Simulation summary

AlAs₃In₄N₂ (space group R3m), (11-20) face, 7.8 Å film
functional: r2SCAN
electron affinity: 4.52 eV

Au₂NSr₄ (space group I4/mmm), (100) face, 10.1 Å film
functional: MACE-MPA-0 (machine-learned potential)
surface energy: 0.34 J/m²

GaIn₆Sn₂ (space group C2/m)
functional: PBEsol
lowest optical phonon at the zone centre (negative if imaginary): 23.23 cm⁻¹

YAu4Zn3 (space group R-3m), (10-10) surface, 3.8 Å film
functional: PET-MAD-S 1.6 (machine-learned potential)
surface energy: 1.09 J/m²

OsRuSe₂Te₂ (space group C2)
functional: r2SCAN
density: 9.257 g/cm³
mean distance to the nearest neighbour: 2.542 Å
lattice constant a: 10.32 Å
lattice constant b: 7.865 Å
lattice constant c: 7.873 Å
β of the conventional cell: 127.7 °

MoNbZr (space group Imma), W_Mo, 25% W
functional: r2SCAN
density of states within about 0.4 eV of the Fermi level: 1.050 states/eV per atom

Mn₃SiTa₂ (space group P6₃/mmc), (10-10) face, 12.5 Å film
functional: PET-OMat-S (machine-learned potential)
surface energy: 2.84 J/m²

IrRh3 (space group Pmmm), (110) surface, 4.4 Å film
functional: r²SCAN+SOC
work function: 5.28 eV

B₂BaGeO₆ (space group R-3), Ga_Ge, 1 in 7
functional: PBEsol
substitution energy: 1.67 eV

GeO₄Si (space group I-4), In_Si, 20% In
functional: PBEsol
net spin moment of the cell: 1 μB
largest spin moment on one atom: 0.146 μB

Nb3Ir (space group Pm-3n), Cu substituting for Nb, 1 in 24
functional: HSE06
density of states within about 0.4 eV of the Fermi level: 0.485 states/eV per atom

As₃Ga₄In₄Sb₅ (space group P1), neutral Sb_Ga (site 4 of 4), 32-atom cell, from the pure elements
functional: MACE-MPA-0 (machine-learned potential)
defect formation energy: 1.09 eV

Ni₃PdTi₄ (space group Cm)
functional: r2SCAN
remark: doubtful: it includes the strain energy of another functional's geometry
energy of mixing from NiTi and PdTi in the P21/m structure: 50.37 meV/atom

HfS (hafnium monosulfide) (space group I4₁md), (110) face, 17.9 Å film
functional: r2SCAN
electron affinity: 2.77 eV

La₂Pd₆Sn (space group P-3), neutral Laᵢ, 27-atom cell, from the pure elements
functional: r²SCAN+SOC
remark: doubtful: it includes the strain energy of another functional's geometry
defect formation energy: 2.44 eV

BaBiPt (space group P-6m2), neutral Pt_Bi, 24-atom cell, from the pure elements
functional: PET-MAD-S 1.6 (machine-learned potential)
defect formation energy: 0.70 eV